First-principles data

DFT-r2SCAN run on Sr3N2 (space group C2/m), -1.5% uniaxial strain along [100] finished: orientationally averaged effective hole mass (harmonic average) = 1.460 m₀, strain energy Es = 0.644 meV/atom, stress along the uniaxial loading direction (positive for tension) = -0.593 GPa
DFT-r2SCAN run on Sr4NbSb3O14 (space group Cm), +2% isotropic strain within the (001) plane finished: calculated minimum vertical band gap = 1.114 eV
DFT-PBEsol run on Rb2AuI3Br2 (space group P-1) finished: average volume per atom = 39.7 Å³/atom
DFT-PBEsol run on wurtzite CdSe, uniaxial strain ε = -2.4% along [1-100] finished: average electron effective mass = 0.05 m₀ [experiment: unstrained CdSe (P63mc): electron mass 0.13 m_e (mean value)]